r2SCAN+D3(BJ)-ATM run on TiMo2TaS8 (space group No. 25), As at the S position (AsS) (next to 1 Mo and 2 Ti), sublattice concentration 1/32 finished: DOS within ~0.4 eV of E_F = 0.453 states/eV per atom
SCAN run on Zr3O (space group No. 182) finished: DOS within ~0.4 eV of E_F = 0.645 states/eV per atom
PBEsol+SOC run on rock-salt ThN (space group Fm-3m), Br substituting for N, 1 in 16 finished: DOS within ~0.4 eV of E_F = 0.442 states/eV per atom
AM05 run on HfZrMo4 (space group No. 216) finished: DOS within ~0.4 eV of E_F = 0.605 states/eV per atom
PBE run on SrCaZr2Al8 (space group No. 8) finished: DOS within ~0.4 eV of E_F = 0.478 states/eV per atom
PBE run on gallium bismuthide (GaBi) (space group No. 129) finished: DOS within ~0.4 eV of E_F = 0.374 states/eV per atom
PBE+D3(BJ) run on W2MoVS8 (space group No. 156) finished: DOS within ~0.4 eV of E_F = 0.157 states/eV per atom, spin polarization near E_F = -22.49 %, highest spin moment of any atom = 0.727 μB
PBEsol run on Co2GaAl2 (space group No. 156) finished: DOS within ~0.4 eV of E_F = 0.726 states/eV per atom
vdW-DF-cx run on Ti2GaC MAX phase (space group P63/mmc) finished: DOS within ~0.4 eV of E_F = 0.378 states/eV per atom
r2SCAN run on IrCoCu2Al4 (space group No. 35) finished: DOS within ~0.4 eV of E_F = 0.090 states/eV per atom
PBEsol run on Ti2CN (space group No. 59), neutral H interstitial (H_i), supercell of 32 atoms finished: DOS within ~0.4 eV of E_F = 0.294 states/eV per atom
PBEsol run on copper germanium selenide (Cu2GeSe3) (space group No. 8), In at the Ge position (InGe), sublattice concentration 1/5 finished: DOS within ~0.4 eV of E_F = 0.231 states/eV per atom
revPBE run on diamond-cubic germanium finished: DOS within ~0.4 eV of E_F = 0.029 states/eV per atom
PBEsol run on B2 AlRh, neutral Al on the Rh site (AlRh), supercell of 32 atoms (remark: doubtful) finished: DOS within ~0.4 eV of E_F = 0.337 states/eV per atom
PBEsol run on Pt5Rh3 (space group No. 139) (remark: doubtful: the average over energy may be far from the value at the Fermi level itself, and can even change the other way) finished: DOS within ~0.4 eV of E_F = 1.573 states/eV per atom
PBEsol+SOC run on titanium diselenide (TiSe2), Sb at the Ti position (SbTi) in a sheet, +3% in-plane biaxial strain, 25% Sb doping finished: DOS within ~0.4 eV of E_F = 0.370 states/eV per atom
LDA run on Fe3Ni2 (space group No. 123) finished: DOS within ~0.4 eV of E_F = 1.026 states/eV per atom, spin polarization near E_F = -17.08 %, highest spin moment of any atom = 2.518 μB [experimental value: Fe0.6Ni0.4 (alloy, Fm-3m): ordered moment 2.44 μB (polycrystal, for Fe, 298 K, disordered, neutron scattering)]
PBEsol run on Pt8Si3Ge (space group No. 139) finished: DOS within ~0.4 eV of E_F = 0.266 states/eV per atom, enthalpy of mixing ΔH_mix from the I4/mmm end members Pt2Si and Pt2Ge = 3.725 meV per atom
PBEsol run on TiNbB4 (space group P-3m1), neutral B vacancy, 54-atom cell finished: DOS within ~0.4 eV of E_F = 0.218 states/eV per atom
PBEsol run on Sn3Ge (space group No. 115), neutral Sn on the Ge site (SnGe), 32-atom simulation cell, -1.6% equibiaxial strain parallel to (001) finished: DOS within ~0.4 eV of E_F = 0.093 states/eV per atom
PBEsol run on SrGaAl2As (space group No. 156), Si at the Ga position (SiGa), sublattice concentration 1/6 finished: DOS within ~0.4 eV of E_F = 0.258 states/eV per atom
PBEsol run on Co5Cu (space group No. 8) finished: DOS within ~0.4 eV of E_F = 1.014 states/eV per atom, spin polarization near E_F = -64.12 %, highest spin moment of any atom = 1.693 μB
WC run on Ag (space group Fm-3m) (remark: doubtful: the k-mesh, or the interpolation on it, may be too coarse) finished: DOS within ~0.4 eV of E_F = 0.318 states/eV per atom
PBE run on TiPt2NiSi4 (space group No. 6), Al at the Si position (AlSi) (site 3 of 4), 12.5% Al-doped finished: DOS within ~0.4 eV of E_F = 0.492 states/eV per atom